First-principles data

| crystal | case | theory | remark | result |
|---|---|---|---|---|
| clean (010) face of orthorhombic NiSi (Pnma, shortest axis b) | surface Ni atom (bonded to 5 Si, and to Ga of the adsorbate; 0.1 Å above the adsorbate-free surface's top heavy atom) beside reacted GaMe3 (split into CH3Ga (on Ni and Si) and 2 × CH3 (on Si)), adsorbed at an areal density of 0.89/nm² | RPBE ΔSCF on r²SCAN+rVV10 geometries | its lab check passed, but had no case like this; the thin slab distorts; the surface is metastable, as it has a lower form; its calibration, in a metal, may not carry over; other products may be lower | Ni 2p3/2 binding energy (referenced to the Fermi level, calibrated to one measured line) 853.05 eV |
| bare NiAl (110) substrate | surface Ni atom (bonded to 6 Al and 3 Ni, and to S of the adsorbate; 0.1 Å below the adsorbate-free surface's top heavy atom; one of 2 alike) beside adsorbed atomic S, adsorbed at an areal density of 1.08/nm² | r²SCAN ΔSCF on r²SCAN+rVV10 geometries | its lab check passed, but had no case like this | Ni 2p3/2 binding energy (referenced to the Fermi level, calibrated to one measured line) 852.55 eV; EB(Ni 2p3/2) − EB(substrate Ni 2p3/2) -0.32 eV; initial-state Ni 2p3/2 chemical shift referenced to the substrate signal -0.32 eV; ΔBE_final(Ni 2p3/2) vs. substrate peak 0.00 eV |